We ran LAK on r2SCAN geometries on an H atom (of a hydroxyl; nearest O at 0.977 and 1.75 Å; its O has Zn at 1.91 Å (which has 4 O), In at 2.26 Å (4 O)) at interstitial H (charge -1; as a hydroxyl; nearest metals Zn at 2.3 Å, Ga at 2.3 Å, In at 2.6 Å, In at 2.8 Å and In at 2.8 Å) in reduced-density amorphous InGaZnO4 (ρ = 4.75 g cm⁻³) (remark: such values missed their lab check, which had only other elements; a learned potential made the glass; it may ionize in a larger cell; metals trap two of the electrons, and in HSE06 such forms are almost never as stable as charge +1; includes a lasting rearrangement of the glass) and found that its ²H NMR quadrupolar coupling parameter C_Q is 0.246 MHz and its electric-field-gradient (EFG) asymmetry η is 0.03.
When SiMe3(OH) adsorbed on bare Ru(0001) (coverage 0.99 per nm², intact) is calculated with rev-vdW-DF2 (remark: the same calculation in r2SCAN+rVV10 missed its lab check), the adsorption energy, negative when adsorption is favourable is -0.90 eV.
When gaseous NtBu⁺ (rearranged, cation of: tert-butylnitrene) is calculated with ωB97M-V//ωB97X-D3(BJ), the spin multiplicity of the lowest electronic state is 2.
We ran DFT (r2SCAN) on Ir_i in β-Si3N4 (net spin 2 μB at charge +1 and 1 μB at charge 0) and found that its ΔQ (+1/0) is 8.30 amu^½ Å and its max. atomic displacement, +1/0 is 0.57 Å.